Task: estimate the HSE06 result for interstitial Y in diamond cubic Si (space group Fd-3m) (charge +1, spin 1, about C3v symmetry, nucleus: Si with 4 Si at 2.34 to 2.54 Å and 1 Y at 2.82 Å, 2.82 Å from the atom with the most spin, mean of 3 alike) (remark: the ground state is unsure).
Answer: integrated spin magnetization in the atom's Voronoi volume 0.079 electrons, p-projected spin magnetization within the atom's PAW sphere 0.012 electrons and d-orbital spin population in the atom's PAW sphere 0.004 electrons